Calculated properties

BPSG oxide with atomic ratios B/Si = 3/14 and P/Si = 2/14 (simulation cell Si28B6P4O75), one CH4 molecule, at one cell's bottleneck, in a ring of 4 Si, 1 B, 2 P and 7 O atoms, centred 1.94 Å from the nearest atom of the undisturbed glass, closest contact H to O 2.14 Å by r²SCAN+rVV10 (remark: not checked against measurements; the glass is a bond-switching model) => percolation barrier for permeation through the glass, measured from the free gas 2.03 eV, energy barrier for diffusion along the easiest path through the glass (highest point minus lowest-energy site) 2.32 eV, permeation-barrier zero-point correction ΔE_ZPE 0.18 eV
a-SiO2, one triplet O2 molecule, at one cell's bottleneck, in a ring of 9 Si and 9 O atoms, centred 2.66 Å from the nearest atom of the undisturbed glass, closest contact O to O 2.73 Å by rev-vdW-DF2 on r²SCAN+rVV10 geometries (remark: not checked against measurements; a learned potential made the glass; the search can miss sites where the gas takes an electron or reacts) => percolation barrier for permeation through the glass, measured from the free gas 0.01 eV, energy barrier for diffusion along the easiest path through the glass (highest point minus lowest-energy site) 0.22 eV
hydrogenated amorphous SiCN with 39 atomic percent hydrogen (simulated as Si36N22C28H54), one HCl molecule, at one cell's bottleneck, in a ring of 13 Si, 10 C and 3 N atoms, centred 1.73 Å from the nearest atom of the undisturbed glass, closest contact H to H 1.98 Å by r²SCAN+rVV10 (remark: not checked against measurements; the glass is a bond-switching model; for the intact gas, which may also react with the glass) => percolation barrier for permeation through the glass, measured from the free gas 0.66 eV, energy barrier for diffusion along the easiest path through the glass (highest point minus lowest-energy site) 1.28 eV, permeation-barrier zero-point correction ΔE_ZPE 0.06 eV
H-free a-SiO_xC_y with 9 at.% C (cell composition Si42C10O64), one triplet O2 molecule, at one cell's bottleneck, in a ring of 12 Si, 1 C and 11 O atoms, centred 2.94 Å from the nearest atom of the undisturbed glass, closest contact O to O 2.63 Å by r²SCAN on r²SCAN+rVV10 geometries (remark: not checked against measurements; the glass is a bond-switching model; the search can miss sites where the gas takes an electron or reacts; the barrier is only a lower bound for its path) => percolation barrier for permeation through the glass, measured from the free gas 0.21 eV, energy barrier for diffusion along the easiest path through the glass (highest point minus lowest-energy site) 0.30 eV
a-Si4O5N2, one Ar atom, at one cell's bottleneck, in a ring of 7 Si, 3 N and 4 O atoms, centred 2.15 Å from the nearest atom of the undisturbed glass, closest contact Ar to O 2.57 Å by r²SCAN+rVV10 (remark: not checked against measurements; a learned potential made the glass) => percolation barrier for permeation through the glass, measured from the free gas 1.35 eV, energy barrier for diffusion along the easiest path through the glass (highest point minus lowest-energy site) 1.45 eV, permeation-barrier zero-point correction ΔE_ZPE 0.03 eV
methylated silica glass (SiCOH) with equal numbers of methyl groups and Si atoms (simulation cell Si22C22O33H66), one H2O molecule by r²SCAN+rVV10 (remark: not checked against measurements; the glass is a bond-switching model; in some cells a lower path may be missing) => 5-cell median of the bottleneck energy on the easiest permeation path through the glass, relative to the permeant in vacuum -0.14 eV, E_top − E_gas for permeation, ZPE included (highest point of the easiest path through the glass above the free-gas level, 5-cell median) -0.07 eV, activation energy for diffusion, from the most stable site to the top of the easiest path through the glass (median of 5 cells) 0.42 eV, ZPE-corrected E_a for diffusion (energy maximum on the lowest-barrier route through the amorphous solid, relative to the deepest site, median of 5 cells) 0.42 eV
a-Al2SiO5, one N2 molecule, at one cell's bottleneck, in a ring of 4 Al, 2 Si and 6 O atoms, centred 1.95 Å from the nearest atom of the undisturbed glass, closest contact N to O 2.46 Å by PBE0-D3(BJ) on r²SCAN+rVV10 geometries (remark: not checked against measurements; a learned potential made the glass; bonds of the glass change) => percolation barrier for permeation through the glass, measured from the free gas 2.19 eV, energy barrier for diffusion along the easiest path through the glass (highest point minus lowest-energy site) 2.00 eV
SiO2 (amorphous, Si:OH = 6:1, model formula Si36O75H6), one Kr atom, at one cell's bottleneck, in a ring of 7 Si and 7 O atoms, centred 2.16 Å from the nearest atom of the undisturbed glass, closest contact Kr to O 2.75 Å by rev-vdW-DF2 on r²SCAN+rVV10 geometries (remark: not checked against measurements; the glass is a bond-switching model) => percolation barrier for permeation through the glass, measured from the free gas 1.40 eV, energy barrier for diffusion along the easiest path through the glass (highest point minus lowest-energy site) 1.73 eV
a-HfAl2O5, one H2O molecule, at one cell's bottleneck, centred 1.73 Å from the nearest atom of the undisturbed glass, closest contact H to O 1.30 Å by PBE0-D3(BJ) on r²SCAN+rVV10 geometries (remark: not checked against measurements; a learned potential made the glass; for the intact gas, which may also react with the glass) => percolation barrier for permeation through the glass, measured from the free gas 1.36 eV
P-doped silica glass (PSG, atomic P/Si = 1/8, Si32P4O74 supercell), one CO2 molecule, at one cell's bottleneck, in a ring of 7 Si, 1 P and 8 O atoms, centred 2.04 Å from the nearest atom of the undisturbed glass, closest contact C to O 2.48 Å by r²SCAN on r²SCAN+rVV10 geometries (remark: not checked against measurements; the glass is a bond-switching model) => percolation barrier for permeation through the glass, measured from the free gas 1.32 eV, energy barrier for diffusion along the easiest path through the glass (highest point minus lowest-energy site) 1.46 eV
amorphous SiOₓ with x = 1.75 (modelled as Si40O70), one Ar atom, at one cell's bottleneck, in a ring of 7 Si and 6 O atoms, centred 2.44 Å from the nearest atom of the undisturbed glass, closest contact Ar to O 2.71 Å by rev-vdW-DF2 on r²SCAN+rVV10 geometries (remark: not checked against measurements; the glass is a bond-switching model) => percolation barrier for permeation through the glass, measured from the free gas 0.71 eV, energy barrier for diffusion along the easiest path through the glass (highest point minus lowest-energy site) 0.94 eV
amorphous H12Si108 (a-Si:H, 10 at.% H), one triplet O2 molecule, at one cell's bottleneck, centred 1.32 Å from the nearest atom of the undisturbed glass, closest contact O to H 2.11 Å by PBE0-D3(BJ) on r²SCAN+rVV10 geometries (remark: not checked against measurements; a learned potential made the glass; the search can miss sites where the gas takes an electron or reacts; for the intact gas, which may also react with the glass; the gas reacts beyond the saddle; another electronic state may be lower) => percolation barrier for permeation through the glass, measured from the free gas 1.39 eV, energy barrier for diffusion along the easiest path through the glass (highest point minus lowest-energy site) 1.29 eV
a-Ta2O5, one N2 molecule, at one cell's bottleneck, in a ring of 5 Ta and 5 O atoms, centred 1.31 Å from the nearest atom of the undisturbed glass, closest contact N to O 2.41 Å by rev-vdW-DF2 on r²SCAN+rVV10 geometries (remark: not checked against measurements; a learned potential made the glass; bonds of the glass change) => percolation barrier for permeation through the glass, measured from the free gas 3.32 eV, energy barrier for diffusion along the easiest path through the glass (highest point minus lowest-energy site) 3.62 eV
hydrogenated amorphous silicon nitride (a-SiN:H, 20 at.% H, Si44N62H26 supercell), one Ne atom, at one cell's bottleneck, in a ring of 9 Si and 9 N atoms, centred 1.43 Å from the nearest atom of the undisturbed glass, closest contact Ne to H 1.96 Å by PBE0-D3(BJ) on r²SCAN+rVV10 geometries (remark: not checked against measurements; the glass is a bond-switching model) => percolation barrier for permeation through the glass, measured from the free gas 0.95 eV, energy barrier for diffusion along the easiest path through the glass (highest point minus lowest-energy site) 0.92 eV
hydrogenated amorphous silicon carbide (SiC:H) with 42% H (modelled as Si40C44H60), one H2O molecule, at one cell's bottleneck, centred 1.4 Å from the nearest atom of the undisturbed glass, closest contact H to H 1.45 Å by PBE0-D3(BJ) on r²SCAN+rVV10 geometries (remark: not checked against measurements; the glass is a bond-switching model) => percolation barrier for permeation through the glass, measured from the free gas 0.37 eV, energy barrier for diffusion along the easiest path through the glass (highest point minus lowest-energy site) 0.75 eV
a-GeS2, one He atom by rev-vdW-DF2 on r²SCAN+rVV10 geometries (remark: not checked against measurements; a learned potential made the glass; in some cells a lower path may be missing) => 5-cell median of the bottleneck energy on the easiest permeation path through the glass, relative to the permeant in vacuum 0.25 eV, activation energy for diffusion, from the most stable site to the top of the easiest path through the glass (median of 5 cells) 0.29 eV